Computed values

| compound | symmetry | method | result |
|---|---|---|---|
| BaCu2As2 | I4/mmm | DFT (r2SCAN) | electrons per atom (filled shells, As 4p) 4.3; band centre from the Fermi level (filled shells, As 4p) -3.01 eV |
| C9H10ClNO2 | P-1 | r2SCAN+rVV10 | electrons per atom (filled shells, C 2p) 2.7; band centre from the valence band top (filled shells, C 2p) -5.25 eV; electrons per atom (filled shells, H 1s) 0.6; band centre from the valence band top (filled shells, H 1s) -6.47 eV; electrons per atom (filled shells, O 2p) 4.9; band centre from the valence band top (filled shells, O 2p) -4.62 eV |
| C2H18MgN2O12S2 | P-1 | r2SCAN+rVV10 | electrons per atom (filled shells, N 2p) 3.9; band centre from the valence band top (filled shells, N 2p) -6.69 eV; electrons per atom (filled shells, H 1s) 0.5; band centre from the valence band top (filled shells, H 1s) -6.14 eV; electrons per atom (filled shells, C 2p) 2.9; band centre from the valence band top (filled shells, C 2p) -4.75 eV |
| Sc2Rh4Ir2C | I4/mmm | DFT (r2SCAN) | electrons per atom (filled shells, Sc 3d) 1.8; band centre from the Fermi level (filled shells, Sc 3d) -2.62 eV; electrons per atom (filled shells, Rh 4d) 8.2; band centre from the Fermi level (filled shells, Rh 4d) -2.85 eV; electrons per atom (filled shells, Ir 5d) 7.8; band centre from the Fermi level (filled shells, Ir 5d) -3.05 eV |
| Sc6PtCu2 | Immm | DFT (r2SCAN) | electrons per atom (filled shells, Sc 3d) 1.9; band centre from the Fermi level (filled shells, Sc 3d) -1.44 eV; electrons per atom (filled shells, Pt 5d) 8.9; band centre from the Fermi level (filled shells, Pt 5d) -3.80 eV; electrons per atom (filled shells, Cu 3d) 9.7; band centre from the Fermi level (filled shells, Cu 3d) -3.57 eV |
| K2Fe(HPO4)(H2PO4)F2 | P21 | r2SCAN+U | electrons per atom (filled shells, P 3p) 1.1; band centre from the valence band top (filled shells, P 3p) -5.22 eV; electrons per atom (filled shells, O 2p) 5.1; band centre from the valence band top (filled shells, O 2p) -2.92 eV; electrons per atom (filled shells, F 2p) 5.7; band centre from the valence band top (filled shells, F 2p) -2.63 eV |
| Cs2AgScF6 | Fm-3m | DFT (r2SCAN) | electrons per atom (filled shells, F 2p) 5.7; band centre from the valence band top (filled shells, F 2p) -3.27 eV |
| Nb6PdPt | I4/mmm | DFT (r2SCAN) | electrons per atom (filled shells, Nb 4d) 4.2; band centre from the Fermi level (filled shells, Nb 4d) -2.14 eV; electrons per atom (filled shells, Pd 4d) 9.2; band centre from the Fermi level (filled shells, Pd 4d) -3.74 eV; electrons per atom (filled shells, Pt 5d) 8.8; band centre from the Fermi level (filled shells, Pt 5d) -4.17 eV |